Calculations on orthorhombic Co5Ge3 (space group Cmmm) with DFT (LDA) yield a DOS within ~0.2 eV of E_F of 0.695 states/eV per atom and a highest spin moment of any atom of 0.000 Bohr magnetons.
Calculations on orthorhombic Ru2Ni3Al3Si2 (space group Amm2) with DFT (LDA) yield a DOS within ~0.2 eV of E_F of 0.299 states/eV per atom.
Calculations on monoclinic Mn2Fe2Ge2N (space group C2/m) with DFT-r2SCAN yield a DOS within ~0.2 eV of E_F of 0.548 states/eV per atom, a spin polarization P close to the Fermi level of -20.26 % and a highest spin moment of any atom of 2.250 Bohr magnetons.
With DFT-r2SCAN, we obtain for tetragonal ordered CoGa0.8Al0.2 (space group P4/mmm) (+0.75% uniaxial strain along [110]) (remark: doubtful: the average over energy may be far from the value at the Fermi level itself, and can even change the other way) a DOS within ~0.2 eV of E_F of 0.557 states/eV per atom.
Calculations on hexagonal CaAg2 (space group P6/mmm) with DFT-HSE06 yield a DOS within ~0.2 eV of E_F of 0.312 states/eV per atom and a mean Fermi velocity ⟨v_F⟩ of 9.529 10⁵ m/s.
With TASK, we obtain for monoclinic MoSe2 (molybdenum diselenide) (space group P21/m) (remark: doubtful) a DOS within ~0.2 eV of E_F of 0.125 states/eV per atom.
Calculations on rhombohedral Pd3Cu2In2 (space group R-3m) (+0.5% biaxial strain in the (0001) plane) with DFT-r2SCAN yield a DOS within ~0.2 eV of E_F of 0.342 states/eV per atom, a strain energy E_s of 0.674 meV/atom and a direction-averaged in-plane stress σ_ip (positive for tension) of 1.356 GPa.
Calculations on hexagonal Nb2SiC (space group P63/mmc) (+2% biaxial strain in the (0001) plane, other dimensions held) with WC yield a DOS within ~0.2 eV of E_F of 0.361 states/eV per atom.
Calculations on monoclinic Cu2CdSnSeTe3 (space group Cm) (-3% uniaxial strain along [100]) with vdW-DF3-opt1 yield a DOS within ~0.2 eV of E_F of 0.065 states/eV per atom.
With DFT (LDA), we obtain for rock-salt lanthanum monosulfide (space group Fm-3m) a DOS within ~0.2 eV of E_F of 0.567 states/eV per atom and a mean Fermi velocity ⟨v_F⟩ of 6.962 10⁵ m/s.
With DFT-r2SCAN, we obtain for MoNi5Al4 (space group P4/mmm) (+1.5% biaxial strain in the (001) plane, other dimensions held) a DOS within ~0.2 eV of E_F of 0.619 states/eV per atom, a strain energy E_s of 6.227 meV/atom and a direction-averaged in-plane stress σ_ip (positive for tension) of 5.688 GPa.
With DFT-HSE06, we obtain for orthorhombic Ru3Ga2B2 (space group Cmmm) (+1.2% uniaxial strain along [001]) a DOS within ~0.2 eV of E_F of 0.262 states/eV per atom, a strain energy E_s of 1.640 meV/atom and a uniaxial tensile stress (negative in compression) of 4.121 GPa.
With MS-B86bl, we obtain for PbSn2ZnTe4 (space group P4mm) (at 8 GPa) a DOS within ~0.2 eV of E_F of 0.235 states/eV per atom.
Calculations on monoclinic ordered MoS0.5Te1.5 (space group Pm) with r2SCAN+rVV10 yield a DOS within ~0.2 eV of E_F of 0.261 states/eV per atom.
Calculations on CsCl-type TiRu (-0.5% uniaxial strain along [111]) with DFT-HSE06 yield a DOS within ~0.2 eV of E_F of 0.156 states/eV per atom, a mean Fermi velocity ⟨v_F⟩ of 8.899 10⁵ m/s, a strain energy E_s of 0.371 meV/atom and a uniaxial tensile stress (negative in compression) of -1.503 GPa.
With SCAN+rVV10, we obtain for alpha-diplatinum silicide a DOS within ~0.2 eV of E_F of 0.238 states/eV per atom and a mean Fermi velocity ⟨v_F⟩ of 10.54 10⁵ m/s.